DFT (LDA) run on BiSb3S3Te3 (space group R3m) (remark: doubtful: the gap is so narrow that the bands may be inverted) finished: conduction-band effective mass = 0.25 m_e
r2SCAN+D3(BJ) run on monoclinic ordered YBiSe1.5Te1.5 (space group No. 8), -1.5% biaxial strain in the (100) plane finished: conduction-band effective mass = 0.28 m_e
DFT-PBEsol run on orthorhombic Mn3O4 (manganese(II,III) oxide) (space group No. 43), -0.8% uniaxial strain along [001] finished: cell parameter a = 8.163 Å, b lattice parameter = 9.323 Å, c = 7.919 Å, density = 5.044 g cm⁻³, mean nearest-neighbor separation = 1.908 Å, shortest Mn–neighbor distance in the first coordination shell = 1.890 Å; vs lab value: unstrained Mn3O4 (hausmannite, I41/amd): density = 4.7 g/cm³
DFT-PBE run on orthorhombic ordered Ga0.8Al0.2As0.8Sb0.2 (space group No. 44), -2.4% uniaxial strain along [001] finished: cell volume per atom = 24.6 Å3/atom